Simulation summary

formula & space group & functional & result \\
\hline
trigonal Nb$_{3}$S$_{4}$ & P$\bar{3}$m1, trigonal & r²SCAN+rVV10 & real part of the dielectric constant at a wavelength of 633 nm 6.1; optical dielectric constant (imaginary part, 633 nm) 12 \\
Y3Ni4Al2 & C2/m & DFT (r2SCAN) & small-sphere absorption in water over the 400–700 nm range 20 μm²/μm³; small-sphere absorption in water over the 700–1350 nm range 5.9 μm²/μm³ \\